formula  space group  system  method  result
dititanium nitride  P42/mnm, tetragonal  migration of the Rh interstitial  r2SCAN  local magnetic moment on Rh in the most stable configuration 0 μB; defect-induced volume change upon relaxation, lowest-energy state 14.3 Å³; minimum Rh-Ti distance in the ground state 2.27 Å; minimum Rh-N distance in the ground state 2.64 Å
zirconium boride  P6/mmm, hexagonal  additional atom of rhodium, kick-out configuration on an B site  r2SCAN  Rh magnetic moment 0 μB; V_rel 27.6 Å³; shortest Rh-B interatomic distance 2.04 Å; shortest Rh-Zr interatomic distance 2.65 Å